| formula | system | method | remark | product-state length of the new C-Al bond [Å] |
|---|---|---|---|---|
| α-AlF3(01-12) (CN = 5 site) | ligand transfer F* + Zn(C2H5)2 → C2H5* + ZnF(C2H5), which hands C2H5 to a top Al atom (originally bonded to 5 F), 1.92 nm^2 surface supercell | r2SCAN+rVV10 | the product has a lower form | 1.96 |